Computed values

- B4Ti3Zn(001) surface in Pmmm, no. 47: r2SCAN work function 4.20 eV
- AlOZr3(130) surface in Cmcm, no. 63: r2SCAN work function 3.78 eV